When Mg5Zr4 (I4/mmm) (+2% biaxial strain in the (110) plane, other dimensions held) is calculated with WC, the calculated band gap is 0.00 eV.

We ran SCAN+rVV10 on C12H12O4 (C2/m) and found that its calculated band gap is 4.76 eV.

When TaTiAlMo5 (I4mm) is calculated with optPBE-vdW, the calculated band gap is 0.00 eV.

We ran AM05 on Li2CsCl3 (P-4m2) and found that its shear modulus (Hill average) is 9.57 GPa, its Young's modulus (Hill average) is 24.63 GPa, its elastic constant C11 is 35.53 GPa, its elastic constant C12 is 8.97 GPa and its elastic constant C13 is 15.33 GPa.

When Bi2O2Se (I4/mmm) is calculated with vdW-DF-cx, the calculated smallest direct gap is 1.320 eV.

When AuLiRb2H6 (I4/mmm) (-0.5% uniaxial strain parallel to [100]) is calculated with GGA-PBEsol, the calculated band gap is 2.23 eV.

We ran PBE0-1/3 on Au2Ba4SbP (P2/m) (cell parameters taken from Ba4Au2AsP) (remark: doubtful) and found that its calculated band gap is 1.47 eV.

When CBr3F (Pnma) (at a pressure of 6 GPa) is calculated with LDA, the lowest optical phonon at the zone centre (negative if imaginary) is 48.29 cm⁻¹.